Simulation summary

1. Sc2OS2 (space group Cmc21, #36): rVV10 formation energy per atom -2.56 eV atom⁻¹
2. SnZn2SiO6 (space group R3, #146): r2SCAN+D3(BJ)-ATM formation energy per atom -2.03 eV atom⁻¹
3. SnCu2SSe2 (space group Cmc21, #36): GGA-PBEsol formation energy per atom -0.28 eV atom⁻¹
4. WZrNb (space group Imma, #74): r2SCAN+SOC formation energy per atom 0.34 eV atom⁻¹
5. Al2WV3C2 (space group P3m1, #156): AM05+SOC (remark: doubtful: it includes the strain energy of another functional's geometry) formation energy per atom -0.44 eV atom⁻¹
6. ZnRb4P2 (space group R-3m, #166): BEEF-vdW formation energy per atom -0.40 eV atom⁻¹
7. Ru3Ti (space group Pm-3m, #221): RPA@PBEsol (remark: doubtful: it includes the strain energy of another functional's geometry) formation energy per atom -0.18 eV atom⁻¹
8. Al2C (space group P63/mmc, #194): RPA@r2SCAN formation energy per atom -0.17 eV atom⁻¹
9. Sc3Y2GaN6 (space group P-6m2): rev-vdW-DF2 formation energy per atom -1.56 eV atom⁻¹
10. Ga4N3P (space group Cm, #8): r2SCAN+D3(BJ)-ATM formation energy per atom -0.41 eV atom⁻¹
11. rhombohedral Al4C3: r²SCAN formation energy per atom -0.27 eV atom⁻¹; vs experimental value: formation enthalpy -215 kJ/mol (298 K)
12. CdZrNi2 (space group P4/mmm): DFT-LDA formation energy per atom -0.25 eV atom⁻¹
13. TlKRb2Br4 (space group P2/m, #10): PET-OMat-S (machine-learned potential) formation energy per atom -1.65 eV atom⁻¹
14. MgSrS4 (space group I222, #23): r2SCAN+D3(BJ)-ATM formation energy per atom -1.35 eV atom⁻¹
15. AlWCo2 (space group P4/mmm, #123): DFT-LDA formation energy per atom -0.38 eV atom⁻¹
16. Al4Ba (space group I4/mmm, #139): PET-OMAD-S (machine-learned potential) formation energy per atom -0.22 eV atom⁻¹; vs experimental value: formation enthalpy -28 kcal/mol (298 K)
17. BiSbAlS4Cl (space group Cm, #8): DFT-LDA (remark: doubtful: it includes the strain energy of another functional's geometry) formation energy per atom -0.80 eV atom⁻¹
18. Cu2MoBr6 (space group R-3): HSE06+D3(BJ) formation energy per atom -0.70 eV atom⁻¹
19. Cu2Mg3Sr (space group P6/mmm, #191): r²SCAN formation energy per atom -0.03 eV atom⁻¹
20. LiVOsPb (space group F-43m): HSE (remark: doubtful: it includes the strain energy of another functional's geometry) formation energy per atom 0.03 eV atom⁻¹
21. TaAu5 (space group P-62m): N12 formation energy per atom 0.01 eV atom⁻¹
22. AlCd2PN4 (space group Pmn21, #31): GGA-PBEsol formation energy per atom -0.49 eV atom⁻¹
23. HfCu2Ba2Se3S2 (space group C2/m, #12): SOGGA formation energy per atom -1.36 eV atom⁻¹
24. Ga3In2NAs4 (space group R3m, #160): GGA-PBEsol formation energy per atom -0.15 eV atom⁻¹
25. SnHfS3Te (space group P3m1, #156): rVV10 formation energy per atom -0.92 eV atom⁻¹
26. ZnMg5S2Se2Te2 (space group P1, #1): DFT-LDA formation energy per atom -1.07 eV atom⁻¹
27. MgZn2F6 (space group P-31m): PBEsol+D3(BJ) formation energy per atom -2.66 eV atom⁻¹
28. PbNa2GeSe4 (space group Cm, #8): BLYP (remark: doubtful: it includes the strain energy of another functional's geometry) formation energy per atom -0.69 eV atom⁻¹
29. Mo3Ta2C2N3 (space group P3m1, #156): GGA-PBEsol formation energy per atom -0.67 eV atom⁻¹
30. FeRh2Hf (space group P4/mmm, #123): MACE-MPA-0 (machine-learned potential) (remark: not the ground state) formation energy per atom -0.58 eV atom⁻¹
31. Cd3MgS4 (space group P-4m2, #115): WC (remark: doubtful: it includes the strain energy of another functional's geometry) formation energy per atom -0.83 eV atom⁻¹
32. AlPd5 (space group C2/m, #12): LAK (remark: doubtful: it includes the strain energy of another functional's geometry) formation energy per atom -0.33 eV atom⁻¹